At the DFT-PBEsol level, Al6 Ni3 Rh2 Ru1 [Pmm2, #25] shows an a-axis lattice constant of 2.974 Å, a b-axis lattice constant of 5.771 Å, a length of lattice vector c of 8.750 Å, a ρ<sub>calc</sub> of 7.131 g/cm3 and a mean nearest-neighbour distance of 2.516 Å.
At the DFT-r2SCAN level, Cl3 P3 Pb2 Ti2 [P-6m2, #187] (at 0.5 gigapascals) shows a volume of 20.9 Å3/atom.